When Fe13Rh3 (space group No. 123) is calculated with r²SCAN, the compression modulus is 197 GPa.